Ti$_{6}$C$_{5}$ [C2/m]
functional: r²SCAN
D$_{calc}$: 4.72 g/cm³
energy relative to the most stable decomposition products: -23 meV per atom
E$_{coh}$ per atom: 7.00 eV/atom
DOS at E$_{F}$: 0.27 per eV per atom

MnNi6As [Fm-3m]
functional: r²SCAN
formation energy from the elements: -0.14 eV/atom